HCOOH* → HCO* + OH* on Ru(0001) precovered with 5.9 Cl atoms/nm², periodic surface cell of 1.02 square nanometres
functional: harmonic transition-state theory on optB88-vdW//rev-vdW-DF2
remark: the same calculation in rev-vdW-DF2 missed its lab check on clean surfaces' barriers; the barrier may be too high, as the path starts above the reactants' lowest state; any barrier to entering the layer is left out
decadic logarithm of the reactive sticking coefficient at 300 °C in the absence of blocking by the layer: -4.3

reaction Ir(C2H4)2(acac)* → Ir(C2H4)(acac)* + C2H4* on Ir(111) precovered with 2.5 acac per nm², 1.61 nm² cell, acac: acetylacetonate
functional: harmonic transition-state theory on RPBE//rev-vdW-DF2
remark: the barrier may be far too high, as the path may not begin at the reactant's lowest pose; may be too fast, as any rise to the separated fragments isn't counted
decadic logarithm of the reactive sticking coefficient at 300 °C in the absence of blocking by the layer: -52.1